We ran r2SCAN+rVV10 on Al(SeH)Se in Pma2 and found that its minimum hydrogen–selenium bond distance d_min is 1.51 angstrom and its minimum aluminum–selenium bond distance d_min is 2.36 angstrom.